Task: estimate the r2SCAN result for AgCrF4 in #14.
Answer: density 4.93 g/cm³, energy above competing phases 5 meV/atom and cohesive energy 4.12 eV/atom

Task: estimate the r2SCAN, of the electrons alone, at long wavelengths result for NaInSe2 in #122.
Answer: birefringence 0.002 and refractive index 2.216

Q: What does r2SCAN, quasi-harmonic to first order give for ordered Zr0.5Ti2.5N2 in #12?
A: The mean linear thermal expansion at 300 K by r2SCAN is 6.2 10⁻⁶/K, the mean linear thermal expansion from 300 to 1000 K by r2SCAN is 7.56 10⁻⁶/K, the mean Grüneisen parameter at 300 K by r2SCAN is 1.40 and the thermal pressure coefficient at 300 K by r2SCAN is 3.84 MPa/K.

Q: What does r2SCAN give for TcRu in #187?
A: The bulk modulus is 334 GPa.